DFT results

We ran DFT-r2SCAN on V₂WRu intermetallic in P4/mmm and found that its heat of formation is -0.26 eV/atom.
We ran DFT-HSE06 on Cu3InTe4 in P-4m2 and found that its calculated band-gap energy (incl. SOC) is 0.00 eV.
We ran DFT-r2SCAN on Ni₉CuGa₂ intermetallic in P4/mmm and found that its unscreened Drude ħω_p is 4.20 eV, its minimum Drude plasma frequency over polarization directions is 3.82 eV, its first (lowest) plasmon energy is 12.93 eV, its Q_LSP (−ε′/ε″) at 633 nm is 0.48, its solar absorptivity of the opaque material is 31 % and its T_lum (film thickness 10 nm) is 22 %.
When Ag₄Zn₅ intermetallic in I4/mmm is calculated with DFT-r2SCAN, the avg. Bader charge (Ag) is -0.22 e and the avg. Bader charge (Zn) is 0.18 e.